compound & space group & method & shear modulus [GPa] & Young's modulus [GPa] & Poisson ratio & density [g/cm³] & hydrostatic bulk modulus [GPa] & universal anisotropy index \\
\hline
NbAu & Cmme & DFT (r2SCAN) & 30.8 & 87.2 & 0.41 & 13.6 & 166 & 2.2 \\
CoPdF6 & R-3 & r2SCAN+U & 31.0 & 75.1 & 0.21 & 4.80 & 40.0 & 2.8 \\